First-principles data

With AM05, we obtain for vanadium on the Ti site (site 2 of 2) in La2Ti2O7 in #36 (1 out of 8) (remark: doubtful: it includes the strain energy of another functional's geometry) a substitutional energy of 2.29 eV.
With SevenNet-l3i5 (machine-learned potential), we obtain for Cl on the O site (Cl_O) in Bi2O2S in #139 (1 out of 10) a substitutional energy of 2.17 eV.
Calculations on I substituting for S (site 3 of 3) in Al2S3 in Cc (1 in 18) with PET-OMat-S (machine-learned potential) yield a substitutional energy of 1.31 eV.
Calculations on Hg on the Al site (Hg_Al) (next to 3 Al and 3 Mg) in BaMg2Al2 in #8 (1 out of 12) with PBE yield a substitutional energy of -0.42 eV.